Task: estimate the WC result for intermetallic Sr3Au2In7 (C2/m).
Answer: N(E) within ~0.4 eV of E_F 0.413 states/eV per atom

Task: estimate the HSE06 result for a neutral Ag vacancy in intermetallic Y3Ag2Al (P-3m1) (supercell of 36 atoms).
Answer: N(E) within ~0.4 eV of E_F 0.584 states/eV per atom

Task: estimate the WC result for an Ag atom occupying an Al lattice site in intermetallic NbRu2Al (Fm-3m) (with 25% silver).
Answer: N(E) within ~0.4 eV of E_F 0.556 states/eV per atom

Task: estimate the MS1 result for tantalum niobium carbide (TaNb2C3) (C2/m).
Answer: N(E) within ~0.4 eV of E_F 0.327 states/eV per atom

Task: estimate the vdW-DF2 result for an Au atom occupying a Cu lattice site (3-fold site) in barium copper antimonide (Ba3Cu4Sb4) (P-1) (1 out of 12).
Answer: N(E) within ~0.4 eV of E_F 0.262 states/eV per atom

Task: estimate the LDA result for α-SnO (P4/nmm).
Answer: N(E) within ~0.4 eV of E_F 0.055 states/eV per atom

Task: estimate the r2SCAN result for a neutral Ir vacancy (next to 2 Ga and 10 Ir) in intermetallic Ir2Ga (P2/m) (supercell of 24 atoms).
Answer: N(E) within ~0.4 eV of E_F 0.576 states/eV per atom

Q: What does PBEsol give for intermetallic MgZn3La4Sn4 (C2/m) (remark: doubtful: it relaxed to a cell whose proportions differ from the given one's by over 8%)?
A: The N(E) within ~0.4 eV of E_F is 0.557 states/eV per atom, the arithmetic mean of the Voigt and Reuss shear moduli is 33.71 GPa, the VRH Young's modulus is 85.05 GPa, the ω_max(Γ) of the simulation cell is 254.4 cm-1, the enthalpy of mixing ΔH_mix from the I4/mmm end members MgLaSn and ZnLaSn is 4.536 meV atom⁻¹ and the Voigt-Reuss-Hill Poisson ratio ν_VRH is 0.262.

Task: estimate the PBEsol result for a Si atom occupying a Ge lattice site in Sc4Ge2O (I4/mmm) (1 out of 10).
Answer: N(E) within ~0.4 eV of E_F 0.766 states/eV per atom

Q: What does MS0 give for rhombohedral LaCuO3?
A: The N(E) within ~0.4 eV of E_F is 0.228 states/eV per atom.

Task: estimate the r2SCAN+SOC result for a Zn atom occupying an Au lattice site (next to 6 Bi and 2 Cu) in intermetallic Au2Cu4Sn3Bi3 (P3m1) (1 out of 6).
Answer: N(E) within ~0.4 eV of E_F 0.384 states/eV per atom

Q: What does HSE06 give for a neutral P-on-As antisite in Y4AsP2 (P21/m) (28-atom cell)?
A: The N(E) within ~0.4 eV of E_F is 0.455 states/eV per atom.